Calculated properties

Crystal & Symmetry & Case & observed & Functional & E$_{f}$ [eV/atom] \\
\hline
FeNi$_{2}$Pd & P4/mmm & - & - & DFT (r2SCAN) & -0.10 \\
ZnIn$_{2}$SeS$_{3}$ & P2/m & - & - & r2SCAN+rVV10 & -0.80 \\
Pt2Se3 & R-3m & - & - & rev-vdW-DF2 & -0.35 \\
Mo3GeB4 & P-6m2 & - & - & DFT (r2SCAN) & -0.31 \\
InHf$_{6}$N$_{4}$ & R$\bar{3}$m & NSP calculation & - & DFT (r2SCAN) & -1.46 \\
RbCdAlTe$_{3}$ & C2/c & - & - & hybrid DFT (HSE06) & -0.83 \\
Sc$_{3}$Ru$_{4}$Sn & R3 & - & - & DFT (r2SCAN) & -0.30 \\
ThOs$_{2}$ & P6$_{3}$/mmc & - & - & DFT (r2SCAN) & -0.26 \\
Sr4Ta2O9 & P-3c1 & - & - & hybrid DFT (HSE06) & -3.06 \\
LaTa$_{2}$O$_{5}$N & P2$_{1}$ & - & - & DFT (r2SCAN) & -3.05 \\
KAu$_{2}$Tl & Pmma & - & - & DFT (r2SCAN) & -0.23 \\
Ni$_{2}$O$_{3}$ & C2/m & - & Ni2O3 (phase not stated): formation enthalpy = -489.5 kJ/mol & r2SCAN+U & -0.90 \\
Cr$_{3}$CN$_{2}$ & P4/mmm & - & - & DFT (r2SCAN) & 0.14 \\
Mn5SiO12 & Cmmm & - & - & r2SCAN+U & -2.02 \\
Mo$_{2}$Te$_{3}$Se & Pm & - & - & r2SCAN+rVV10 & -0.40 \\
Li$_{2}$BeSiO$_{4}$ & I$\bar{4}$ & - & - & DFT (r2SCAN) & -2.81 \\
PbBi$_{2}$MgTi$_{2}$O$_{9}$ & P3c1 & - & - & hybrid DFT (HSE06) & -2.16 \\
Cu7Ag & Pmmm & - & - & DFT (r2SCAN) & 0.05 \\
KFeS$_{2}$ & C2/c & - & - & DFT (r2SCAN) & -1.04 \\
CaGeSe2 & Pm & - & - & r2SCAN+rVV10 & -1.25 \\
LiNi$_{2}$Al & Fm$\bar{3}$m & - & - & r2SCAN+rVV10 & -0.35 \\
tetragonal ZrOS & - & - & - & DFT (r2SCAN) & -2.77 \\
Cs2Ge2Te5 & C2/c & - & - & r2SCAN+rVV10 & -0.56 \\
Au$_{2}$SnSb & P6$_{3}$/mmc & - & - & DFT (r2SCAN) & -0.06 \\